Q: What does r²SCAN+U give for FeO6PtSr2 (P4mm)?
A: The net moment is 0.00 μB per atom.

Q: What does r²SCAN+rVV10 give for BiMg7 (P-6m2)?
A: The net moment is 0.00 μB per atom.

Task: estimate the r²SCAN result for Pt9B (P-31m).
Answer: net moment 0.00 μB per atom

Q: What does r²SCAN+rVV10 give for Ca3I8Sn (R-3m)?
A: The net moment is 0.00 μB per atom.

Task: estimate the r²SCAN result for Fe11Si6Y2 (R-3m).
Answer: net moment 0.00 μB per atom

Task: estimate the r²SCAN result for AlF6MgNa (R3).
Answer: net moment 0.00 μB per atom

Task: estimate the r²SCAN+rVV10 result for MnRbS4Ta (Ama2).
Answer: net moment 0.00 μB per atom

Task: estimate the r²SCAN result for P4Si5 (I-4).
Answer: net moment 0.00 μB per atom

Q: What does r²SCAN give for Be8Si4Te3Ti9 (P-62m)?
A: The net moment is 0.00 μB per atom.

Task: estimate the r²SCAN result for CaLa2Au4Sn3 (P3m1).
Answer: net moment 0.00 μB per atom

Task: estimate the PBE result for sodium borofluoride (C222_1).
Answer: net moment 0.00 μB per atom

Q: What does BEEF-vdW give for Fe2GeSe5 (C2)?
A: The net moment is 0.00 μB per atom.